Computed values

Crystal & Space group & Method & Hole effective mass mh* in the (001) plane [m_e] & Hole effective mass along the c axis [m_e] \\
\hline
YRbO2 & R-3m & r²SCAN & 2.0 & 2.9 \\